Calculated properties

Q: What does rev-vdW-DF2 give for the reaction Ru(C6H6)(chd)* + O* → Ru(chd)* + cyclo[CH(O)CHCHCHCHCH]* on Ru(10-11) (chd: 1,3-cyclohexadiene) (remark: this method puts whole depositions too far uphill; an adsorbate's ring lies on the surface, and has nearly left its metal)?
A: The ΔEr (each adsorbed species calculated separately) is -2.13 eV.

Q: What does binary-encounter-Bethe (BEB) theory on G0W0 levels//ωB97X-D3(BJ) give for gaseous In(NCO)3 (name: tris(isocyanato)indium) (remark: this method missed its lab check)?
A: The peak value of the total electron ionisation cross-section Q_ion is 17.1 Å².

Q: What does rev-vdW-DF2//r2SCAN+rVV10 give for the etch step *InF3 + HF(g) → *InF3-F + H (on 1 O) (HF splitting its H-F bond) on fluorinated (111) surface of bixbyite In2O3 (10.1 F per nm²) (at a site with one In that starts bonded to O at 2.09, O at 2.17, O at 2.29, F at 2.11, F at 2.16 and F at 2.24 Å, 1.78 nm² cell) (remark: not checked against measurements; the surface has many forms, and lower ones may exist)?
A: The adsorption energy E_ads before reaction (negative = exothermic) is -0.82 eV.

Task: estimate the r2SCAN+rVV10 result for Si(111), with one OH on each top Si atom (A = 1.15 nm² per surface cell).
Answer: valence band edge of the top half of the slab, referenced to the vacuum level -4.36 eV and LUMO level of the upper half of the slab relative to vacuum -3.26 eV

Task: estimate the r2SCAN meta-GGA result for a Zn atom (bonded to 3 O and 1 H; to 4 O without the defect; 2.06 Å from the defect) at an O vacancy holding two H (charge +2; as one H on metal and a hydroxyl; the missing O was bonded to 1 Ga and 2 Zn; nearest metals Ga at 1.7 Å, Zn at 2.1 Å, Zn at 2.1 Å, Zn at 2.9 Å and Zn at 3.8 Å) in gallium zinc oxide (amorphous, 1 Ga per 1 Zn) (remark: such values missed their lab check; a learned potential made the glass).
Answer: ⁶⁷Zn quadrupolar coupling constant C_Q 39.0 MHz and electric field gradient asymmetry parameter 0.30

Q: What does r2SCAN meta-GGA give for an O atom (bonded to 4 In; 3.61 Å from the defect) at an O vacancy holding one H (charge -1; as H on metal; the missing O was bonded to 2 In and 2 Zn; nearest metals In at 1.7 Å, In at 2.0 Å, Zn at 2.3 Å, Zn at 2.9 Å and Ga at 3.6 Å) in amorphous phase of In-Ga-Zn-O with 5:1:3 cation stoichiometry (remark: such values missed their lab check; a learned potential made the glass; it may ionize in a larger cell; metals trap two of the electrons, and in HSE06 such forms are almost never as stable as charge +1; the sign means little, as η is near 1)?
A: The ¹⁷O quadrupole coupling C_Q (eQV_zz/h) is 2.20 MHz and the electric field gradient asymmetry parameter is 0.95.

Task: estimate the rev-vdW-DF2 result for an ordered monolayer of the amine C18H39N (R-NH2 → RNH2*, R = octadecyl) on bare Pd(111) (4.36 molecules per nm², 2 per cell) (remark: r2SCAN+rVV10's magnetism here may be an artefact).
Answer: number of gauche dihedrals in the tail chains 0 per cell, mean number of surface anchoring bonds 1 per molecule and average N(molecule)–Pd(surface) bond distance 2.19 Å

Task: estimate the r2SCAN+rVV10 result for MoCl5 adsorbed on amorphous Al2O3 with 7.2 F per nm² (coverage 0.90 per nm², intact) (remark: one small patch, and a learned potential made the glass; the surface is metastable, as it has a lower form; at best metastable, as a reacted form is lower in r2SCAN+rVV10).
Answer: slab deformation energy 0.96 eV, adsorbate distortion energy 1.08 eV, interaction energy of the strained adsorbate and surface in the distortion/interaction analysis -3.50 eV, nonlocal correlation contribution to the adsorption energy (dispersion) -0.42 eV, ΔZPE_ads 0.04 eV and largest harmonic wavenumber of the adsorbed species 441 cm^-1

Task: estimate the r2SCAN+rVV10 result for a 5-atom Sn cluster on W(110), with half a layer of O in threefold hollows (2×1) (lowest form found, unreacted with the surface) (remark: this method missed its lab check; a larger cell may hold a lower, longer shape; the flat form isn't level).
Answer: E_detach (one atom to an isolated adatom) 0.08 eV

Task: estimate the ωB97X-D3(BJ) result for the transition state of the gas-phase protolysis SiI2(CH3)2 + HI → SiI3CH3 + CH4 (singlet path).
Answer: imaginary frequency magnitude 330 cm^-1, length of the additional Si-H bond between the two reactants 1.80 Å, Mayer bond order (MBO) of the additional Si–H bond linking the reactants 0.20 and Σq_Hirshfeld (atoms of reactant 1) 0.29 e

Q: What does r2SCAN+rVV10 give for the reaction Si-N + HCl → Si-Cl + H-N of one molecule with one Si-N bond in Si4O5N2 in the amorphous state (one bond of length 1.84 Å, chosen for low product energy, between the attacked Si (bound to 3 O and 1 N) and the departing N (bound to 3 Si, at 110° and 142° to the bond)) (remark: not checked against measurements; a learned potential made the glass)?
A: The pre-reaction complex (PRC) formation energy from the free gas molecule and the empty glass host is 1.59 eV.

Task: estimate the PBEsol on r2SCAN geometries result for Mg interstitial in a-Pd80Si20 (relaxation started from the biggest holes in the network, averaged over sites) (remark: the same calculation in r2SCAN missed its lab check; a learned potential made the glass; other atoms move most in some hops; single hops understate the barrier to diffusion).
Answer: minimum migration energy for one hop 1.00 eV